DFT results

formula & symmetry & functional & electronic density of states near the Fermi level (within about 0.2 eV) [states/eV per atom] \\
\hline
RuNi2Si6 & P-3m1 & DFT (PBEsol) & 0.258 \\